Computed values

formula	symmetry	theory	average volume per atom [A^3/atom]
tetragonal BeLi$_2$Cl$_4$	#121	hybrid DFT (HSE06)	22